Crystal	System	Method	Remark	Result
clean Ge(001)-(2×1) surface	reaction SiH2Cl2(g) → SiHCl2* + H* (dissociative adsorption; SiHCl2 goes to the Ge atom and H to the Si atom) at the two atoms of one dimer (bare Ge and bare Si), 2.56 nm² slab cell	r2SCAN+rVV10	this method missed its lab check on barriers	forward reaction barrier from the adsorbed state 0.47 eV; ETS − E(separated reactants) -0.06 eV; reverse activation energy 2.01 eV; ΔE‡_overall, largest rise from any state to a subsequent one 0.47 eV
amorphous MoO3, OH coverage 4.1 nm⁻² (native MoOx model)	reaction OH* + AcOH → OAc* + H2O (AcOH = acetic acid), lateral cell area: 1.46 nm²	r2SCAN+rVV10	this method missed its lab check on barriers; a lower path may exist; one patch of a glass that a learned potential made	transition-state energy relative to the adsorbed state 0.67 eV; energy of the transition state with respect to the separated reactants -0.49 eV
hydrogen-terminated Si(001)-2×1 surface with SB steps in the non-rebonded configuration	reaction SiHSiH3(g) + H* → SiH2(SiH3)* (insertion in a surface bond) at a surface Si atom at a step's edge, 4.73 nm² slab cell	r2SCAN+rVV10	not checked against measurements; no saddle was found	activation energy relative to the initial point of the path 0.00 eV
(0001)-oriented α-quartz (SiO2) with surface fluorine at an areal density of 9.7 atoms/nm²	etch step (*O)2SiF2 + HF(g) → (*O)SiF3 + *OH (HF breaking the Si-O back bond), periodic slab with a lateral area of 1.44 nm²	rev-vdW-DF2//r2SCAN+rVV10	r2SCAN+rVV10 missed its lab check on barriers	ΔE‡ relative to the adsorbed reactants 1.08 eV; energy of the transition state with respect to the infinitely separated reactants 0.85 eV; reverse activation energy 0.85 eV
Cu(111) with 1.1 Cl/nm² on the terrace	etch step *Cu + *Cl → CuCl(g) (the Cu is an adatom, and takes Cl from the terrace), lateral cell area of 0.88 nm²	rev-vdW-DF2//r2SCAN+rVV10	not checked against measurements; a higher saddle may lie on the way	E_act 0.11 eV; barrier for the reverse step, starting from the adsorbed products 0.19 eV; overall activation barrier including product desorption (maximum energy increase from any state to a subsequent one) 2.41 eV
β-Si3N4(0001) substrate with reactive-site densities of 6.0 NH2/nm² and 6.0 NH/nm²	reaction N-AlMeCl* + NH3 → N-AlCl(NH2)* + CH4 (co-reactant's ligand exchange; following N-H* + AlMe2Cl → N-AlMeCl* + CH4; the grafted Al is bonded to one N and two NH2 of the surface), 1.50 nm² slab cell	HSE06-D3(BJ)//r2SCAN+rVV10	r2SCAN+rVV10 missed its lab check on barriers	forward reaction barrier from the adsorbed state 1.49 eV; ETS − E(separated reactants) 1.09 eV; barrier for the back reaction out of an intermediate 2.58 eV
otherwise H-covered GaN(0001), with one Si atom in the nearest like top site that isn't bonded to the site	reaction NH3(g) + CH3* → NH2* + CH4(g) (exchange with a surface group; the molecule's H atom bonds to the surface group's C atom, and the rest of the molecule stays on the surface) at a surface Ga atom, H on three top atoms in four, a neighbouring Ga bears H, 1.05 nm² cell	RPBE//r2SCAN+rVV10	not checked against measurements	forward reaction barrier from the adsorbed state 1.46 eV; ETS − E(separated reactants) 0.33 eV; ΔE‡_rev (adsorbed products) 0.33 eV
Al2O3 with an amorphous structure	reaction Al-O + H2O → Al-OH + H-O of one molecule with one Al-O bond, for one representative 1.78 Å Al–O bond, attacked Al coordinated by 5 O, leaving O by 3 Al, at 129° and 136° to the breaking bond	r2SCAN+rVV10	barely checked against measurements; a learned potential made the glass; other bonds change too; probably about 0.2 eV too low, to judge by coupled cluster on molecules; the search is unsure in glasses with a metal; includes the molecule's move from another atom, where it may react more easily; the attacked bond doesn't fully break; a higher saddle may lie on the way	activation energy relative to the molecule's lowest-energy state next to the bond 1.51 eV
monolayer WS2	etch step ClF3(g) → ClF2 (near the surface, with no covalent bond to it) + F (on 1 S), where the ClF2 is held as an anion (ClF3 breaking its Cl-F bond), periodic slab with a lateral area of 1.39 nm²	RPBE//r2SCAN+rVV10	not checked against measurements	ΔE‡ relative to the adsorbed reactants 0.17 eV; energy of the transition state with respect to the infinitely separated reactants 0.24 eV; reverse activation energy -0.10 eV; effective activation energy Ea,eff (greatest rise from any state to any later state) 0.34 eV
H-terminated Ge(111)	reaction AsH3(g) + H* → AsH2* + H2(g) (exchange with a surface group; the two bonds swap partners) at a surface Ge atom, 1.25 nm² slab cell	r2SCAN+rVV10	not checked against measurements	forward reaction barrier from the adsorbed state 1.74 eV; ETS − E(separated reactants) 1.60 eV; ΔE‡_rev (adsorbed products) 2.16 eV; effective energy barrier including the desorption step (largest climb from any state to any later state) 1.74 eV
otherwise H-covered 4H-SiC(0001) with bilayer steps	reaction C2H4(g) → C2H4* (addition to dangling bonds; one C atom bonds to the bare site) at a bare C atom at a step's edge, a neighbouring C bears H, 2.62 nm² cell	ωB97M-V//r2SCAN+rVV10	r2SCAN+rVV10 missed its lab check on barriers	forward reaction barrier from the adsorbed state 0.47 eV; ETS − E(separated reactants) 0.18 eV; reverse activation energy 0.73 eV; ΔE‡_overall, largest rise from any state to a subsequent one 0.47 eV
otherwise H-covered GaN(0001)	reaction SiH2(g) + NH2* → NH(SiH3)* (insertion in a surface bond) at a surface Ga atom, H on three top atoms in four, a neighbouring Ga bears H, 1.05 nm² cell	rev-vdW-DF2//r2SCAN+rVV10	not checked against measurements; a higher saddle may lie on the way; the surface rearranged as it relaxed	forward reaction barrier from the adsorbed state 3.10 eV; reverse activation energy 2.45 eV
adsorbate-free Ir(111)	reaction SiH2Cl* → SiH2* + Cl* (further dissociation; following SiH2Cl2 → SiH2Cl* + Cl*; the grafted Si is bonded to two Ir of the surface), 1.02 nm² slab cell	RPBE//r2SCAN+rVV10	not checked against measurements; a ligand had already left the adsorbed group, unlike in the equation; the starting fragment isn't quite the equation's	E_act 0.25 eV; reverse activation energy 0.11 eV
amorphous HfO2 with 6.7 OH per nm²	reaction MoCl5 → MoCl4* + Cl* at a full inhibitor layer of ethanol (bound by EtOH + OH* → C2H5O* + H2O; 5.9 per nm²), less one molecule per cell,, 1.19 nm² cell	rev-vdW-DF2//r2SCAN+rVV10	not checked against measurements; its electronic state is in doubt; one patch of a glass that a learned potential made	transition-state energy relative to the adsorbed state 1.84 eV
bare (100) face of TiN	reaction [C4H9S]* + Mo(NtBu)2(NMe2)2 → NMe2* + [C4H9S]Mo(NtBu)2(NMe2) (Mo(NtBu)2(NMe2)2 = bis(tert-butylimido)bis(dimethylamido)molybdenum) at a full inhibitor layer of butanethiol (bound by BuSH → C4H9S* + ½ H2; 5.6 per nm²), less one molecule per cell,, lateral cell area: 1.78 nm²	r2SCAN+rVV10	not checked against measurements; from a constrained structure, not a true saddle; its electronic state is in doubt; the reference layer relaxed to a lower form	transition-state energy relative to the adsorbed state 5.74 eV
OH-terminated amorphous InGaZnO4 (6.9 OH nm⁻²)	reaction O-GaCl2* + H2O → O-GaCl(OH)* + HCl (co-reactant's ligand exchange; following O-H* + GaCl3 → O-GaCl2* + HCl; the grafted Ga is bonded to one O and one OH of the surface), periodic cell with a 1.16 nm² cross section	rev-vdW-DF2//r2SCAN+rVV10	r2SCAN+rVV10 missed its lab check on barriers; one patch of a glass that a learned potential made; the barrier may be largely the molecule's release from another site	barrier height ΔE‡ referenced to the adsorbed reactant state 1.08 eV; barrier height measured from the separated reactants 0.27 eV; ΔE‡_rev (adsorbed products → TS) 0.03 eV; overall Ea (max. rise from any state to a later state, incl. desorption) 1.50 eV
bare Mo(110)	reaction triazole → C2H3N3* (with its ring open; triazole = 1,2,4-triazole), 1.12 nm² cell	rev-vdW-DF2//r2SCAN+rVV10	r2SCAN+rVV10 missed its lab check on barriers	transition-state energy relative to the adsorbed state 0.29 eV; energy of the transition state with respect to the separated reactants -1.83 eV
hydroxylated anatase TiO2(001), with 4.7 terminal OH per nm²	reaction O-H* + (O)2Ti(OiPr)2* → (O)3Ti(OiPr)* + iPrOH (later ligand exchange; following O-H* + Ti(OiPr)4 → O-Ti(OiPr)3* + iPrOH and then O-H* + O-Ti(OiPr)3* → (O)2Ti(OiPr)2* + iPrOH; the grafted Ti is bonded to two O of the surface), 1.28 nm² cell	rev-vdW-DF2//r2SCAN+rVV10	r2SCAN+rVV10 missed its lab check on barriers; may be largely strain	E_act 0.45 eV; ΔE‡_rev (adsorbed products) 0.12 eV; effective energy barrier including the desorption step (largest climb from any state to any later state) 1.05 eV
amorphous Ta2O5 with 4.7 OH per nm², carrying the product of O-H* + MoO2Cl2 → O-MoO2Cl* + HCl	reaction MoO2Cl* + H2 → MoHO2* + HCl, 1.27 nm² cell	optB88-vdW//r2SCAN+rVV10	not checked against measurements; one patch of a glass that a learned potential made; the precursor's own reaction is doubtful; the reference surface relaxed to a lower form; the slab has a lower form	transition-state energy relative to the adsorbed state 1.48 eV; energy of the transition state with respect to the separated reactants 1.39 eV; E(adsorbed products) − E(separated reactants) 1.12 eV; ΔE_rxn (separated reactants → separated products) 1.52 eV; reaction energy for desorption of the gaseous product 0.39 eV
clean GaAs(111)B-2×2	reaction Al(CH3)3(g) → Al(CH3)2* + CH3* (dissociative adsorption) at two atoms of one trimer (bare As and bare As), 1.66 nm² cell	r2SCAN+rVV10	this method missed its lab check on barriers	forward reaction barrier from the adsorbed state 1.44 eV; ETS − E(separated reactants) 0.83 eV; reverse activation energy 1.73 eV; ΔE‡_overall, largest rise from any state to a subsequent one 1.44 eV
bare W(110)	reaction aniline → C6H6N* + H* (by C-H scission), 1.13 nm² cell	r2SCAN+rVV10	this method missed its lab check on barriers	transition-state energy relative to the adsorbed state 0.93 eV; energy of the transition state with respect to the separated reactants -2.75 eV